DFT results

Within HISS, an atomically thin sheet of HfZrS₂Te₂ is found to have a computed largest spacing between adjacent energy levels near the Fermi level of 0.763 eV and a computed E_gap (HOMO-LUMO) of 0.763 eV.
Within DFT (PBEsol), the (100) surface of TlAuI6 in C2/m (14.4 Å film) is found to have an electron affinity (EA) of 5.28 eV.